At the DFT-r2SCAN level, CeRu4Sn6 in I-42m, tetragonal shows an average volume per atom of 21.2 Å^3/atom. According to DFT-r2SCAN, Gd4Ga2O9 in P21/c, monoclinic has a formation energy relative to the convex hull of 27 meV/atom, an atomization energy per atom of 6.35 eV atom⁻¹ and a mass per unit volume of 6.98 g/cm^3.